DFT results

## cubic silicon diphosphide
r2SCAN results
cohesive energy E_coh: 3.96 eV per atom

## Ba2V2Te2O11 in P21/m
r2SCAN+rVV10 results
cohesive energy E_coh: 5.37 eV per atom

## half-Heusler titanium nickel tin in F-43m
r2SCAN+rVV10 results
cohesive energy E_coh: 5.03 eV per atom

## VCo3 in P63/mmc
r2SCAN results
cohesive energy E_coh: 4.76 eV per atom

## 3R-indium monoselenide, geometry optimized at the r²SCAN+rVV10 level
RPA results
cohesive energy E_coh: 3.04 eV per atom

## iron digermanide in I4/mcm
r2SCAN+rVV10 results
cohesive energy E_coh: 4.29 eV per atom

## CsSbSe2 in P2_1/c
r2SCAN+rVV10 results
cohesive energy E_coh: 3.09 eV per atom

## bismuth telluride iodide in P3m1
r2SCAN results
cohesive energy E_coh: 2.35 eV per atom